1. trigonal Ti3Se2Te4 (P-3m1): r²SCAN+D3(BJ) formation energy from the elements -0.97 eV atom⁻¹
2. Mo4C (I41/amd): LAK (remark: doubtful: it includes the strain energy of another functional's geometry) formation energy from the elements 0.31 eV atom⁻¹
3. Mn4FeNi3 (Fmm2): DFT (PBEsol) (remark: doubtful) average volume per atom 10.3 Å3/atom
4. tetragonal LiIn2SbTe2 (I-4m2), biaxial ε_∥ = +0.75%, (110) plane: hybrid DFT (HSE06) average volume per atom 34.0 Å3/atom
5. tetragonal La2NBi (P4/nmm): r²SCAN+SOC average DOS within approximately ±0.2 eV of the Fermi level 0.099 states/eV per atom
6. trigonal platinum tin oxide PtSnO (P3m1): r²SCAN+rVV10 average DOS within approximately ±0.2 eV of the Fermi level 0.328 states/eV per atom, average electron speed at the Fermi level 3.512 10⁵ m/s
7. Y3LuO8 (Cm): DFT (r2SCAN) static dielectric constant κ 11.2
8. tetragonal La-Ru-Zn compound La3RuZn2 (P4/mmm), biaxial ε_∥ = -2.4%, (001) plane: MACE-MPA-0 (machine-learned potential) minimum optical phonon frequency ω_min at the Γ point (imaginary modes negative) 31.78 cm⁻¹
9. Sc6O (P-31m), -4.5% uniaxial strain along [0001]: AM05 average volume per atom 19.8 Å3/atom
10. monoclinic Pb6SeTe5 (C2/m): PET-OMAD-S (machine-learned potential) bulk modulus B_0 45 GPa
11. LuAlTa2O8 (P2/m): r²SCAN+rVV10 hole effective mass (harmonic mean over directions) 2.420 m₀
12. orthorhombic yttrium orthoniobate (Cmmm): SevenNet-l3i5+D3(BJ) (machine-learned potential) VRH shear modulus G 66.27 GPa, modulus of elasticity (Hill average) 176.4 GPa, Poisson's ratio ν_H in the Hill approximation 0.331, longitudinal acoustic velocity (polycrystalline average) 7.230 km/s, transverse wave speed c_T in a polycrystalline solid 3.635 km/s, elastic Debye temperature θ_D 508.9 K
13. Ta3VN2 (P3m1): DFT (r2SCAN) formation energy from the elements -0.91 eV atom⁻¹
14. monoclinic Nb-Mo compound NbMo (C2/m): DFT (PBEsol) average volume per atom 16.3 Å3/atom
15. rhombohedral InB4NAs4 (R3m), biaxial ε_∥ = +1.2%, (10-10) plane: PBE0 calculated bandgap energy 1.48 eV
16. CsCl-type YAl: vdW-DF-C09 calculated bandgap energy 0.00 eV
17. hexagonal magnesium beryllium selenide MgBe3Se4 (P63mc): DFT (PBEsol) static dielectric constant κ 8.1
18. tetragonal beryllium zinc oxide BeZnO2 (I-42d), biaxial ε_∥ = +1.5%, (100) plane: DFT (PBEsol) average volume per atom 9.1 Å3/atom
19. CaLaGa2Si2 (P-3m1): DFT (PBEsol) calculated bandgap energy 0.00 eV
20. trigonal cesium scandium manganese chloride CsScMnCl6 (P312): DFT (PBEsol) magnetic moment per atom 0.56 μB per atom
21. In3BP2Sb2 (Pmm2): optPBE-vdW minimum optical phonon frequency ω_min at the Γ point (imaginary modes negative) -211.9 cm⁻¹
22. rhombohedral potassium iridium sulfide KIrS2 (R-3m): DFT (r2SCAN) formation energy from the elements -0.56 eV atom⁻¹
23. hexagonal Mo-Co-Ag compound Mo2Co3Ag (P-6m2): PBEsol+DMFT maximum long-time d-shell magnetic moment in the paramagnetic phase 0.486 μ_B, maximum short-time (τ = 0) d-shell moment 1.771 μ_B, quasiparticle mass enhancement 1/Z 1.750
24. rhombohedral potassium thallium lead bromide KTlPb2Br6 (R3): rev-vdW-DF2 bulk modulus B_0 17 GPa
25. trigonal Rh-In compound Rh2In3 (P-3m1), under 8 GPa pressure: DFT (PBEsol) calculated bandgap energy 0.00 eV
26. La3Ga2 (I4/mmm), -1.5% biaxial strain in the (001) plane: HSEsol (remark: doubtful: it relaxed to a cell whose proportions differ from the given one's by over 8%) calculated bandgap energy 0.00 eV
27. monoclinic Al-Co-Pt compound AlCo3Pt2 (P2/m): AM05 magnetic moment per atom 0.71 μB per atom
28. trigonal Zr-Ni-Ag-Al compound ZrNiAgAl (P-3m1): hybrid DFT (HSE06) bulk modulus B_0 133 GPa
29. monoclinic Cu4SiGeTe6 (Cm): DFT (PBEsol) (remark: without LO-TO splitting) top zone-centre optical mode 338 cm⁻¹
30. trigonal Be3Cd3S5Se (P3m1): PET-OMAD-S (machine-learned potential) formation energy from the elements -0.70 eV atom⁻¹
31. rhombohedral indium aluminum nitride In2Al3N5 (R3m), under 15 GPa pressure: DFT (PBEsol) minimum optical phonon frequency ω_min at the Γ point (imaginary modes negative) 53.33 cm⁻¹
32. tetragonal Ca-Zn-Al compound CaZn3Al (I4mm): PET-OMat-S (machine-learned potential) bulk modulus B_0 53 GPa